Ba₂SnBi₂ (space group Cmc2₁); PET-MAD-S 1.6 (machine-learned potential); energy of formation -0.87 eV per atom
K₂ZnGe₂O₆ (space group C222₁), In atom occupying a Zn lattice site, 1 in 4; HSE06; calculated widest gap near the Fermi level 4.097 eV; calculated gap between filled and empty levels 0.000 eV
InCoSb (space group F4̄3m); HISS; density of states within about 0.4 eV of the Fermi level 0.435 states/eV per atom
Ti₄Ni₂P₃(010) surface (space group Amm2), 16.1 Å film; r2SCAN; density of states within about 0.2 eV of the Fermi level 0.591 states/eV per atom
Sr₂CoPtO₆ (space group I4/m); r2SCAN (remark: doubtful: it relaxed to a cell whose proportions differ from the given one's by over 8%); energy of formation -1.81 eV per atom
Sr₂Ni₃(100) surface (space group Immm), 6.3 Å film; HSE06; calculated band gap 0.00 eV
WRu₃Si₂ (space group P4/mmm); rev-vdW-DF2; calculated band gap 0.00 eV
Mn₂Ni₄Zn₃(001) surface (space group C2/m), 14.7 Å film; HISS (remark: doubtful: it includes the strain energy of another functional's geometry); surface energy 1.59 J/m²